{"formula": "Ca2Ni2O5", "sg": "P4/mmm, No. 123", "case": "+3.6% biaxial strain in the (110) plane, other dimensions held", "xc": "LDA", "D(E) averaged from about 0.2 eV below to about 0.2 eV above E_F [states/eV per atom]": 0.762}
{"formula": "TaCo", "sg": "Pm-3m, No. 221", "case": "-3% biaxial strain in the (001) plane", "xc": "HSE06", "remark": "not the ground state", "D(E) averaged from about 0.2 eV below to about 0.2 eV above E_F [states/eV per atom]": 0.220, "spin polarization P close to the Fermi level [%]": 26.68, "largest single-site spin moment (m_max) [μB]": 1.846}
{"formula": "YNiIn", "sg": "C2/m, No. 12", "xc": "LDA", "D(E) averaged from about 0.2 eV below to about 0.2 eV above E_F [states/eV per atom]": 0.641}
{"formula": "Ti3HfCN3", "sg": "P4/mmm, No. 123", "xc": "vdW-DF2", "D(E) averaged from about 0.2 eV below to about 0.2 eV above E_F [states/eV per atom]": 0.447}
{"formula": "Zr3S4Te2", "sg": "P-3m1, No. 164", "xc": "r2SCAN+rVV10", "D(E) averaged from about 0.2 eV below to about 0.2 eV above E_F [states/eV per atom]": 0.211}
{"formula": "LaCo2B2", "sg": "I4/mmm, No. 139", "case": "on the lattice of LaTi2B2", "xc": "r2SCAN", "D(E) averaged from about 0.2 eV below to about 0.2 eV above E_F [states/eV per atom]": 0.883}
{"formula": "Ca2Au2AsSb", "sg": "P3m1", "case": "+1% biaxial strain in the (0001) plane", "xc": "SCAN", "D(E) averaged from about 0.2 eV below to about 0.2 eV above E_F [states/eV per atom]": 0.082}
{"formula": "Zr6AlCrO2", "sg": "Amm2, No. 38", "case": "at 8 GPa", "xc": "r2SCAN", "D(E) averaged from about 0.2 eV below to about 0.2 eV above E_F [states/eV per atom]": 0.653}